| Formula | Case | Theory | Remark | Quadrupole coupling C_Q of ¹⁷O [MHz] |
|---|---|---|---|---|
| low-density non-crystalline InGaZnO4 (mass density 5.24 g/cm³) | O atom (bonded to 2 In and 2 Zn; 3.00 Å from the defect) at an O vacancy holding one H (charge -1; as H on metal; the missing O was bonded to 1 In, 1 Ga and 1 Zn; nearest metals In at 1.5 Å, Ga at 1.7 Å, Zn at 1.9 Å, Zn at 3.4 Å and Zn at 3.4 Å) | HSE06 on r2SCAN geometries | such values missed their lab check; a learned potential made the glass; metals trap two of the electrons, and in HSE06 such forms are almost never as stable as charge +1; the sign means little, as η is near 1 | 4.22 |